Calculated properties

r2SCAN+D3(BJ) gives Ta2Se [P4/nmm] (-2% biaxial strain in the (001) plane) a DOS within ~0.2 eV of EF of 0.663 states/eV per atom and a mean in-plane stress (negative in compression) of -7.464 GPa.

DFT-PBEsol predicts that Al3PO7 [R3m] has a conduction-band effective mass of 0.42 m0.

SevenNet-l3i5 (machine-learned potential) predicts that InGeO3 [P-31m] has a stiffness matrix element C44 of 24.63 GPa, a Poisson's ratio (Voigt–Reuss–Hill average) of 0.319, an aggregate compressional wave velocity VP of 5.215 km/s, a transverse sound velocity vt of the polycrystalline aggregate of 2.688 km/s and a Debye temperature ΘD from the average sound velocity of 361.8 K.

DFT-PBEsol gives Nb3Ru4Ag intermetallic [I4/mmm] a formation energy of -0.1 eV atom⁻¹.

DFT-PBEsol predicts that LaPtAlGe [Cmcm] (+2% uniaxial strain along [010]) has a DOS within ~0.2 eV of EF of 0.621 states/eV per atom, a strain energy of 2.090 meV atom⁻¹ and a uniaxial stress σ (positive in tension) of 1.605 GPa.

DFT-PBEsol gives tetragonal Ni2BaAs2 a DOS within ~0.2 eV of EF of 0.770 states/eV per atom.

SevenNet-l3i5 (machine-learned potential) gives Fe3Al4 intermetallic [I4/mmm] (remark: doubtful: the cell is unstable against strain in DFT) a bulk modulus B0 of 133 GPa.

DFT-HSE06 gives Ni2PtAl3 intermetallic [P3m1] (+1% biaxial strain in the (10-10) plane) a calculated energy gap of 0.0 eV.

DFT-PBEsol gives ilmenite-type ZnSiO3 [R-3] (-1% biaxial strain in the (10-10) plane) a conduction-band effective mass of 0.34 m0.

DFT-r2SCAN gives Y3Cu2Pd2Ga4 intermetallic [Cm] (+4.5% biaxial strain in the (001) plane) a cell length a of 16.43 Å, a b of 4.333 Å, a cell parameter along the c axis of 6.685 Å, a density of 7.005 g/cm³, a mean distance to the closest neighbouring atom of 2.660 Å and a distance from palladium to the closest atom in its first coordination shell of 2.543 Å.

DFT-PBEsol gives Ti2BN [Cmcm] a calculated energy gap of 0.0 eV.

DFT-r2SCAN predicts that Cd3HgS2Se2 [R-3m] has a calculated energy gap of 0.0 eV.

r2SCAN+D3(BJ) predicts that C4HClN2S2 [P21/c] (at 1 GPa) (remark: without LO-TO splitting) has a maximum zone-center phonon frequency (no LO-TO splitting) of 3171 cm^-1.

DFT-r2SCAN gives the europium tin zinc telluride Eu3SnZnTe5 [R3m] (+1.5% biaxial strain in the (0001) plane) a largest single-site spin moment (m_max) of 6.938 μ_B, a strain energy of 2.639 meV atom⁻¹ and a mean in-plane stress (negative in compression) of 0.869 GPa.

DFT-HSE06 predicts that Pb2STe [Pmc21] (remark: doubtful: it relaxed to a cell whose proportions differ from the given one's by over 8%) has a volume per atom of 38 Å3/atom.

DFT-PBEsol gives Hf2Co3Ni4 intermetallic [C2/m] (-1.6% biaxial strain in the (010) plane) a volume per atom of 12 Å3/atom.